Simulation summary

crystal  system  functional  remark  initial-state Zn 1s core-level shift (CLS) from the mean Zn binding energy in the defect-free film [eV]  ΔEB(Zn 1s, initial state) with respect to the same site in the defect-free cell [eV]
amorphous InGaZnO4 (cooled at 270 K/ps)  Zn atom (bonded to 4 O; to 5 O without the defect; 2.36 Å from the defect) at an O vacancy (charge +2; the missing O was bonded to 2 In and 2 Zn; nearest metals In at 2.4 Å, Zn at 2.4 Å, In at 2.4 Å, Zn at 2.5 Å and Zn at 3.2 Å)  r2SCAN meta-GGA  not checked against measurements; a learned potential made the glass; without the cell's charged background, about 0.2 eV higher per unit of positive charge; with the core hole its sign may differ  -0.19  0.18